Calculated properties

P trapped at a vacancy of Ti in titanium disilicide (TiSi2) [Fddd, no. 70] (P coordinated by 7 Si and 4 Ti, one Si displaced from its own site onto the Ti sublattice, vacancy formation energy included, P referenced to P2 gas and removed Ti to elemental Ti) was studied in PBEsol on rescaled r2SCAN geometries (remark: not checked against measurements), where its solution energy E_sol excluding zero-point energy equals 2.67 eV and its E_sol incl. r2SCAN ZPE equals 2.69 eV.
the gas-phase ion-pair formation e⁻ + MnOCl2 → MnCl2⁺ + O⁻ + e⁻ was studied in B2GP-PLYP-D3(BJ)//ωB97X-D3(BJ) (remark: not checked against measurements; spin-contaminated), where its thermochemical reaction threshold ΔE(0 K) equals 11.18 eV.
An O atom (neighbours Zn at 1.99 Å (which has 4 O), In at 2.04 Å (4 O), In at 2.10 Å (5 O); 2.31 Å from the defect) at an O vacancy (charge +2; the missing O was bonded to 2 In, 1 Ga and 1 Zn; nearest metals In at 2.3 Å, Zn at 2.4 Å, In at 2.4 Å, Ga at 2.7 Å and Zn at 3.2 Å) in a-InGaZnO4 (cooling rate 3 K/ps) was studied in LAK ΔSCF on r2SCAN geometries (remark: not checked against measurements; a learned potential made the glass; without the cell's charged background, about 0.2 eV higher per unit of positive charge), where its O 1s core-level binding energy shift relative to the O average in the defect-free film equals 0.39 eV.
Within PBE0-D3(BJ), the gas-phase reaction Sn(NEt2)4 + H2O → Sn(NEt2)3(OH) + HNEt2 (remark: not checked against measurements) is found to have a reaction enthalpy at 298 K of -32.1 kJ mol⁻¹ and a ΔS of reaction at T = 298 K and p = 1 bar of 53 J/(mol K).
Within r2SCAN+rVV10, the etch step (*O)SiF3 + MeOH(g) → *OH + SiF3(OCH3)(g) (MeOH breaking the last Si-O back bond; once the site has reacted with 2 HF) on OH-functionalized amorphous SiO2 at 4.1 OH/nm² (initial d(Si-F) = 1.56, 1.57, 1.57 Å and d(Si-O) = 1.60 Å at the reacting Si, 1.60 Å bond broken, cell area 1.45 nm²) (remark: not checked against measurements; one patch of a glass that a learned potential made; one site of one small amorphous model; the surface is metastable, as it has a lower form) is found to have an adsorption energy E_ads before reaction (negative = exothermic) of -0.77 eV, a ΔE (separated reactants → separated products) of 0.35 eV, an energy of reaction for the most favourable site examined, with reactants and products at infinite separation of 0.12 eV and an energy of the adsorbed products relative to the separated reactants of -0.33 eV.
the aqueous [ZrF(H2O)7]³⁺ ion (spin singlet, dodecahedral coordination) was studied in B3LYP-D4/C-PCM with 12 explicit outer waters, where its mean bond length ⟨Zr–F⟩ equals 1.984 Å, its average Zr–O_w bond distance equals 2.254 Å, its number of hydrogen bonds donated to outer-sphere water molecules equals 12 and its H-bond count with outer waters (solute as acceptor) equals 1.
interstitial C at the asymmetric 22° grain boundary (10 -9 -1 7)/(5 -11 6 7) in hcp Ru (site ranked 42 of 101 from the most stable by a learned potential, 0.84 solute atoms per nm²) was studied in r2SCAN + Landauer transport (remark: this method missed its lab check on pure metals' clean boundaries; the solute changed the boundary's structure), where its segregation-induced change in GB specific resistance equals 0.034 fΩ m², its specific resistance equals 0.697 fΩ m², its mean electron reflection probability for incidence from the (10 -9 -1 7) grain equals 52.0 %, its mean electron reflection probability for incidence from the (5 -11 6 7) grain equals 53.1 % and its ballistic Landauer conductance per unit area equals 0.7542 ×10¹⁵ S/m².
Within r2SCAN meta-GGA, fcc Ir Σ7 (321)[-111] symmetrical tilt boundary containing Ti (0.83 nm² per solute atom) (remark: this method missed its lab check) is found to have a solute binding energy at the most stable site relative to a substitutional site in bulk Ir, negative if bound of -0.03 eV.